{"formula": "interstitial Mn inside the layer in free-standing monolayer 2H-MoTe2", "xc": "HSE06", "remark": "not checked against measurements", "binding energy of the free neutral atom to the sheet (positive if bound) [eV]": 1.07}
{"formula": "an adatom of Si on free-standing monolayer InSe", "xc": "r²SCAN+rVV10", "remark": "the same atoms are lower as another defect; not checked against measurements", "binding energy of the free neutral atom to the sheet (positive if bound) [eV]": 1.45}